DFT results

gaseous Zn(OtBu) (name: (tert-butoxo)zinc) was studied in ωB97M-V//ωB97X-D3(BJ) (remark: the ion is at best metastable), where its ΔE_relax (cation, neutral geometry → cation geometry) equals -0.16 eV.
gaseous HfCl2I (name: dichloroiodohafnium) was studied in ωB97M-V//ωB97X-D3(BJ), where its ΔE_relax (cation, neutral geometry → cation geometry) equals -0.19 eV and its anion relaxation energy (E_relaxed − E_neutral geometry) equals -0.06 eV.
gaseous Sb(OEt) (name: ethoxoantimony) was studied in ωB97M-V//ωB97X-D3(BJ), where its ΔE_relax (cation, neutral geometry → cation geometry) equals -0.20 eV and its anion relaxation energy (E_relaxed − E_neutral geometry) equals -0.10 eV.
Within ωB97M-V//ωB97X-D3(BJ), gaseous Hthd (name: 2,2,6,6-tetramethyl-3,5-heptanedione (enol)) is found to have a ΔE_relax (cation, neutral geometry → cation geometry) of -0.32 eV.
Within ωB97M-V//ωB97X-D3(BJ), gaseous B(SiH3) (name: (silyl)boron) (remark: a structure keeps a stray imaginary mode) is found to have a ΔE_relax (cation, neutral geometry → cation geometry) of -0.25 eV and an anion relaxation energy (E_relaxed − E_neutral geometry) of -0.16 eV.
gaseous ZrCl(OH)3 (name: chlorotrihydroxozirconium) was studied in ωB97M-V//ωB97X-D3(BJ) (remark: a structure keeps a stray imaginary mode), where its ΔE_relax (cation, neutral geometry → cation geometry) equals -0.68 eV.
gaseous AlMe2(dmp) (name: (3-dimethylaminopropyl)dimethylaluminium) was studied in ωB97M-V//ωB97X-D3(BJ), where its ΔE_relax (cation, neutral geometry → cation geometry) equals -1.01 eV.
Within ωB97M-V//ωB97X-D3(BJ), gaseous RuF2(OH) (name: difluoro(hydroxo)ruthenium) is found to have a ΔE_relax (cation, neutral geometry → cation geometry) of -0.68 eV.
Within ωB97M-V//ωB97X-D3(BJ), gaseous SiMe3Cl (name: chlorotrimethylsilane) is found to have a ΔE_relax (cation, neutral geometry → cation geometry) of -0.72 eV.
gaseous NiCl2(PH3) (name: dichloro(phosphine)nickel) was studied in ωB97M-V//ωB97X-D3(BJ) (remark: spin-contaminated), where its ΔE_relax (cation, neutral geometry → cation geometry) equals -0.62 eV.
gaseous Ti(OtBu)2 (name: bis(tert-butoxo)titanium) was studied in ωB97M-V//ωB97X-D3(BJ), where its ΔE_relax (cation, neutral geometry → cation geometry) equals -0.26 eV and its anion relaxation energy (E_relaxed − E_neutral geometry) equals -0.05 eV.
gaseous Ni(iPr-amd) (name: (N,N'-diisopropylacetamidinato)nickel) was studied in ωB97M-V//ωB97X-D3(BJ), where its ΔE_relax (cation, neutral geometry → cation geometry) equals -0.19 eV.